DFT results

Formula; Symmetry; Case; Method; Remark; Result
transition state of the gas-phase protolysis Hf(N(CH3)2)3Cp + N2H4 → Hf(N(CH3)2)2(NH2NH)Cp + HN(CH3)2; -; via the spin-singlet route; ωB97X-D3(BJ); -; "absolute value of the imaginary frequency 951 cm⁻¹; net Hirshfeld charge on the first reactant moiety -0.16 e"
diamond cubic Si; Fd-3m; Bi on Si's site next to Bi on Si's site, net spin 1 μB at charge +1 and 0 μB at charge 0; DD-r²SCAN; "one charge is never the lowest (negative U); it has rearranged away from the named sites; the pair isn't bound at some charges; one vibration describes it poorly; such values missed their lab check"; "HR factor, q = +1, starting at the q = 0 geometry 53; effective mode energy in charge state +1, one-dimensional +1/0 configuration coordinate 7 meV; effective mode energy in charge state 0, one-dimensional +1/0 configuration coordinate 8 meV; FWHM at 0 K of the luminescence from hole capture by a centre of charge 0 0.09 eV"
the reaction CH2C(CH2)NCH* → CH2C(CH2)N* + CH* on Ni/Si-terminated NiSi(010) (axes b < a < c); -; -; RPBE//rev-vdW-DF2; not checked against measurements; ΔE_rxn (species adsorbed separately) -0.62 eV
O diffusion along the Σ7 (111) twist grain boundary in fcc Cu; -; -; PBEsol; the same calculation in r2SCAN missed its lab check; "activation enthalpy of diffusion in the [3-2-1] direction, including any defect formation enthalpy 0.90 eV; activation enthalpy of diffusion in the [14-5] direction, including any defect formation enthalpy 0.90 eV; minimum activation energy over directions, referenced to bulk diffusion 0.33 eV; E_a,gb(min) − E_a,bulk + ΔE_seg -0.48 eV"
InN (P63mc) with Te on 6.25% of the N sites (2.0×10²¹ cm⁻³); -; periodic array of neutral dopants, at the undoped r2SCAN lattice, no spin-orbit coupling; HSE06 on r²SCAN geometries; this method missed its lab check; "rigid-band optical mass m*_opt along c of the undoped crystal at matched electron density 0.496 m₀; conductivity effective mass perpendicular to c (pristine host, rigid-band model, same electron density) 0.536 m₀"
aqueous conversion of [Ce(C6H4O2)2(OH)(H2O)]²⁻ (roughly trigonal prismatic, doublet, ligand bound by 4 phenolic O) to [Ce(C6H4O2)2(OH)]²⁻ (square pyramidal, doublet, ligand bound by 4 phenolic O); -; "balanced by liquid water; ligand, in any protonation state: catecholate"; ωB97M-V/SMD//B3LYP-D4 with no outer waters; not checked against measurements; standard Gibbs energy change (ΔG°, 25 °C) 0.5 kJ/mol
ligand exchange Hf(N(CH3)2)4(g) + BCl3(g) → Hf(N(CH3)2)3Cl(g) + BCl2N(CH3)2(g); -; -; ωB97X-D3(BJ); -; "ΔS_TS (298 K, 1 bar, singlet, step 2 of 2, vs. separated reactants) -209.8 J/(mol K); ΔE_ZPE (separated reactants → transition state of singlet step 2 of 2) 13.0 kJ/mol"
a-InZnO (In:Zn = 1:2); -; "Zn atom (bonded to 4 O; 3.18 Å from the defect) at interstitial H (charge +1; as a hydroxyl; nearest metals Zn at 2.4 Å, Zn at 2.5 Å, In at 2.7 Å, In at 2.7 Å and Zn at 3.0 Å)"; r2SCAN; "not checked against measurements; a learned potential made the glass; without the cell's charged background, about 0.2 eV higher per unit of positive charge; with the core hole its sign may differ"; "Zn 1s binding energy shift in the initial-state approximation, relative to the Zn mean in the pristine film 0.02 eV; initial-state Zn 1s core-level shift (CLS) from the same atom's binding energy in the pristine structure 0.05 eV"
β-Si3N4; P6_3/m; silicon-on-nitrogen antisite defect next to a carbon-on-nitrogen substitution, charge -1, spin 1/2, on the N site with 3 Si at a mean 1.73 Å and the N site with 3 Si at a mean 1.73 Å, about C1 symmetry, nucleus: Si with 3 N at 1.73 to 1.74 Å and 1 Si at 2.19 Å, 3.55 Å from the atom with the most spin; DD-PBE0 on HSE06 geometries; this charge is never the stable one; spin density integrated over the atom's Voronoi cell 0.022 electrons
the reaction Ir(CH2CHCHCH2)Cp(g) + 31/10 N2H4(g) → Ir(s) + 31/5 HCN(g) + 3 H2(g) + 14/5 CH4(g); -; -; ωB97M(2) with measured sublimation enthalpies; the same calculation in ωB97M-V missed its lab check; enthalpy of reaction at 298 K 1.31 eV
clean (-111)-oriented monoclinic HfO2 surface; -; "F atom (bonded to C; one of 2 alike) of intact adsorbed CHF3, 0.76 nm⁻² coverage"; r²SCAN ΔSCF on r²SCAN+rVV10 geometries; not checked against measurements; "chemical shift ΔE_b of the fluorine 1s binding energy relative to fluorine bonded to carbon in CHF3 vapour -0.37 eV; initial-state contribution to the fluorine 1s chemical shift from fluorine bonded to carbon in CHF3 vapour 0.81 eV; F 1s core-level shift minus its initial-state part, relative to F bonded to C in gas-phase CHF3 -1.18 eV"
gaseous AlMe2(hmds); -; name: (bis(trimethylsilyl)amido)dimethylaluminium; ωB97M-V//ωB97X-D3(BJ); -; cation relaxation energy (E_relaxed − E_neutral geometry) -0.53 eV